Within GGA-PBEsol, Na2SnI4 in Cmmm is found to have a calculated VBM–CBM gap of 2.26 eV. A neutral missing N atom (site 3 of 8) in ordered In0.25Ga0.125Al0.625N in Cm (32-atom cell) was studied in r2SCAN+D3(BJ) (remark: doubtful: the moment doesn't fit the electron count, so bands are partly filled on this k-mesh), where its total magnetization of the cell equals 0.889 Bohr magnetons and its highest spin magnetic moment among all atomic sites equals 0.049 Bohr magnetons. InAgMgCaSe4 in I-4 was studied in HSE06, where its mass density equals 4.253 g/cc, its average distance from each atom to its closest neighbor equals 2.625 Å, its lattice parameter a equals 6.308 Å, its c lattice constant equals 11.83 Å, its mean nearest-neighbour (NN) distance of magnesium for a coordination number of 4 equals 2.570 Å and its mean nearest-neighbour (NN) distance of calcium for a coordination number of 4 equals 2.835 Å. Within GW (G₀W₀@r2SCAN), Ga3In3P2Sb3As in P1 is found to have a calculated VBM–CBM gap of 0.51 eV. Within HSE06, a (11-20)-oriented surface of PbMnTeO6 in P312 (5.1 Å film) (remark: not the ground state) is found to have an E_surf of 0.99 J m-2. A neutral missing Al atom (site 3 of 5) in Al7AgLa2 in P-4m2 (40-atom cell, from the pure elements) was studied in HSE06 (remark: doubtful: it includes the strain energy of another functional's geometry), where its formation energy equals 0.78 eV. A neutral Al-on-Zn antisite defect (site 1 of 2) in AlZn3Zr4 in P4/mmm (32-atom cell) was studied in r²SCAN, where its average DOS within approximately ±0.4 eV of the Fermi level equals 0.657 states/eV per atom. Within r2SCAN+rVV10, NiCo3BaO8 in R-3m is found to have a calculated maximum gap around the Fermi energy of 0.322 eV. Within r²SCAN, a (11-20)-oriented surface of TiCdInCl6 in P312 (6.6 Å film) is found to have a magnetic moment per atom of 0.11 μB/atom. Hf on the Y site (next to 12 Ir, 1 Y and 3 Zr) in Ir8ZrY3 in Cm (1 in 9) was studied in GGA-PBEsol, where its average DOS within approximately ±0.4 eV of the Fermi level equals 0.758 states/eV per atom. Within LDA, GaPt11IrMn3 in P4mm is found to have an average DOS within approximately ±0.4 eV of the Fermi level of 0.822 states/eV per atom, a spin polarization P close to the Fermi level of 34.43 % and a highest spin magnetic moment among all atomic sites of 3.577 Bohr magnetons. Within HISS, FeSc3C4 in Immm is found to have an average DOS within approximately ±0.2 eV of the Fermi level of 0.141 states/eV per atom, a spin polarization P close to the Fermi level of -11.50 % and a highest spin magnetic moment among all atomic sites of 2.311 Bohr magnetons.